DFT results

Q: What does r²SCAN give for Pr4O3Br4 (Pmm2)?
A: The b-axis hole mass mh,b is 3.7 mₑ, the hole effective mass along the a axis is 5.1 mₑ and the hole effective mass along [001] is 45 mₑ.